DFT results

BN, recoiling N atom, hexagonal BN structure, bonded to 3 B, 192-atom cell at 0 K, at r2SCAN+rVV10's lattice, kicked along [1 -0.27 -0.73 -0.74], 64° from pointing at a bonded neighbour, on a line that passes 0.7 Å from the B atom 4.0 Å ahead; r2SCAN molecular dynamics; farthest excursion of the struck atom (after a recoil of 29.7 eV) 3.15 Å
MoS2, recoiling Mo atom, 2H polytype, bonded to 6 S, 150-atom cell at 0 K, at r2SCAN+rVV10's lattice, kicked along [-1 0.5 0.5 0.29], 24° from pointing at a bonded neighbour, on a line that passes 1.0 Å from the S atom 2.2 Å ahead; r2SCAN molecular dynamics; farthest excursion of the struck atom (after a recoil of 6.91 eV) 0.82 Å; farthest excursion of the struck atom (after a recoil of 11.9 eV) 1.68 Å; farthest excursion of the struck atom (after a recoil of 14.3 eV) 2.01 Å; farthest excursion of the struck atom (after a recoil of 17.2 eV) 2.47 Å; farthest excursion of the struck atom (after a recoil of 18.8 eV) 2.79 Å; farthest excursion of the struck atom (after a recoil of 20.6 eV) 3.70 Å
CSi (space group P63mc), recoiling Si atom, 4H polytype, on one of the polytype's inequivalent sites, bonded to 4 C, 192-atom cell at 0 K, kicked about 3° off [11-20], 37° from pointing at a bonded neighbour, on a line that passes 0.2 Å from the Si atom 3.1 Å ahead; r2SCAN molecular dynamics; farthest excursion of the struck atom (after a recoil of 11.9 eV) 1.32 Å; farthest excursion of the struck atom (after a recoil of 14.3 eV) 1.48 Å; farthest excursion of the struck atom (after a recoil of 17.2 eV) 1.64 Å; farthest excursion of the struck atom (after a recoil of 20.6 eV) 1.80 Å; farthest excursion of the struck atom (after a recoil of 24.8 eV) 1.97 Å; farthest excursion of the struck atom (after a recoil of 29.7 eV) 2.16 Å